cubic Mn1 Ti1 W2 (110) [F-43m], 10.8 Å film / optB86b-vdW / electronic density of states near the Fermi level (within about 0.2 eV) 0.936 states/eV per atom / spin polarization near the Fermi level 2.23 % / largest on-site spin moment 2.037 μ_B
cubic S2 Th1 (311) [Fm-3m], 11.9 Å film / EV93 / electron affinity (EA) 2.7 eV
tetragonal Fe1 Pt14 Ta1 [P4/mmm], neutral point defect Fe_Pt (site 3 of 5), 32-atom cell / DFT (r2SCAN) / electronic density of states near the Fermi level (within about 0.4 eV) 0.901 states/eV per atom / spin polarization near the Fermi level -4.37 % / net magnetic moment of the simulation cell (spin only) 14.72 μ_B / largest on-site spin moment 3.591 μ_B
SiGeC2 [Pmn21] / GFN1-xTB (tight binding) / average volume per atom 12 Å³ per atom
monoclinic As1 Cu1 O4 [C2/c], neutral point defect V_O (site 1 of 2), 36-atom cell / hybrid DFT (HSE06) / average outward breathing displacement of the defect's nearest neighbours -0.168 Å / greatest distance moved by any host atom 0.297 Å
HfUN2 [P4/mmm] / DFT-PBEsol / electronic density of states near the Fermi level (within about 0.4 eV) 0.886 states/eV per atom / VRH shear modulus G 136.8 GPa / E_VRH 350.6 GPa / UN–HfN mixing energy (Fm-3m endmembers as reference) -16.61 meV per atom / isotropic Poisson ratio (VRH) 0.281 / polycrystalline longitudinal elastic wave velocity vl 5.544 km s⁻¹
rhombohedral La1 S1 Se1 Y1 [R3m], point defect In_Y, 1 in 7 / MACE-MPA-0 (machine-learned potential) / substitutional energy 2.9 eV
monoclinic Ir1 La1 Sr1 [P2_1/m], point defect Au_Ir, 1 in 8 / r2SCAN+SOC (remark: doubtful: it includes the strain energy of another functional's geometry) / substitutional energy -0.6 eV
monoclinic Ag1 Al6 Ni1 Ru2 [C2] / DFT (r2SCAN) / electronic density of states near the Fermi level (within about 0.4 eV) 0.182 states/eV per atom
tetragonal Fe1 Ta5 [P4/mmm] / EAM (force field) / average volume per atom 17 Å³ per atom
monoclinic Al2 O5 S1 Si2 [Cm] / DFT (r2SCAN) / VRH shear modulus G 83.17 GPa / E_VRH 209.1 GPa / AlSiO3–AlSiS3 mixing energy (P-31m endmembers as reference) 75.47 meV per atom / isotropic Poisson ratio (VRH) 0.257 / polycrystalline longitudinal elastic wave velocity vl 8.999 km s⁻¹ / polycrystalline shear wave velocity 5.147 km s⁻¹
tetragonal ordered Mg0.8Zn0.2Se (100) [I-4m2], 8.3 Å film / DFT-PBEsol / VBM depth below vacuum 6.2 eV
Ag5In2Sn2 [P-1], (010) surface, 10.1 Å film / optPBE-vdW (remark: doubtful) / electronic density of states near the Fermi level (within about 0.2 eV) 0.274 states/eV per atom
trigonal Se10 Sn2 Ti1 Zr2 [P3m1], neutral point defect Sn_Zr (site 1 of 2), 45-atom cell / BEEF-vdW / theoretical ε(lowest unoccupied) − ε(highest occupied) 0.000 eV
cubic Cr4 Hf1 Nb1 [F-43m], point defect Co_Cr, 1 in 16 / hybrid DFT (HSE06) / substitutional energy 0.0 eV
orthorhombic P1 Pd2 Sn1 [Pnma] / HISS / electronic density of states near the Fermi level (within about 0.4 eV) 0.214 states/eV per atom
hexagonal Ce1 In1 Pd2 [P6_3/mmc], point defect Ag_In, 1 in 8 / DFT (r2SCAN) (remark: doubtful: it includes the strain energy of another functional's geometry) / substitutional energy 0.3 eV
trigonal Ba1 P2 Pt2 Y1 [P-3m1] / MACE-MPA-0 (machine-learned potential) / VRH shear modulus G 40.31 GPa / E_VRH 105.7 GPa / elastic tensor component C11 174.5 GPa / elastic tensor component C12 88.92 GPa / elastic tensor component C13 54.74 GPa / elastic tensor component C33 118.7 GPa
trigonal Ge3 Sc10 Te3 [P31m] / r2SCAN+SOC / electronic density of states near the Fermi level (within about 0.4 eV) 0.750 states/eV per atom
cubic Po1 Sn1 (110) [F-43m], 7.6 Å film / DFT (r2SCAN) / VBM depth below vacuum 4.5 eV
tetragonal Ba4 Bi1 P1 [P4/mmm], neutral point defect V_Bi, 24-atom cell, from the pure elements / SevenNet-0 (machine-learned potential) / formation energy 3.2 eV
monoclinic Ag2 Ca3 F8 [P2/m] / PET-MAD-S 1.6 (machine-learned potential) / ΔEf -3.2 eV atom⁻¹
cubic ordered Mg0.75Hg0.25Se [P-43m], point defect Sb_Se, 1 in 16 / DD-RSH-CAM (remark: doubtful: the run may have ended in a false, metastable or unconverged electronic or spin state) / theoretical largest gap near EF 1.398 eV / theoretical ε(lowest unoccupied) − ε(highest occupied) 0.000 eV
cubic In1 Li1 Ni1 Zr1 [F-43m] / r2SCAN+rVV10 / theoretical largest gap near EF 0.775 eV / theoretical ε(lowest unoccupied) − ε(highest occupied) 0.775 eV
ScAu2Zn [Fm-3m], Ta substituting for Sc, 1 in 8 / DFT-PBEsol / electronic density of states near the Fermi level (within about 0.4 eV) 0.461 states/eV per atom
rhombohedral N4 Sc3 Zr2 (10-11) [R-3m], 8.3 Å film / DFT (r2SCAN) / specific surface energy 2.7 J/m²
Pd4Ag5 [I4/mmm], (001) surface, 6.0 Å film / PBEsol+DMFT / max. long-lived d moment (PM state) 0.012 μ_B / maximum short-time (τ = 0) d-shell moment 0.567 μ_B / QP mass enhancement 1.027
hexagonal Ni2 U1 (10-10) [P6_3/mmc], 12.6 Å film / DFT-PBEsol / ⟨dNN⟩ 2.518 Å / film thickness t from the outermost nuclear positions 11.16 Å / minimum atomic pair distance r_min 2.369 Å
tetragonal O2 Ru1 [P4_2/mnm], point defect N_O, 12.5% N / DFT (r2SCAN) / electronic density of states near the Fermi level (within about 0.4 eV) 0.616 states/eV per atom
La3Y5S8 [R-3m], Te substituting for S (next to 2 La and 4 Y), 1 in 16 / r2SCAN+SOC (remark: doubtful: it includes the strain energy of another functional's geometry) / substitutional energy 1.9 eV
monoclinic Br6 Mn2 Pb1 [C2/m], 2D sheet, 1 layer / HISS / VBM depth below vacuum 7.8 eV
tetragonal Ca1 Ni4 Sb2 [P4_2/mnm] / PET-OMat-S (machine-learned potential) / average volume per atom 17 Å³ per atom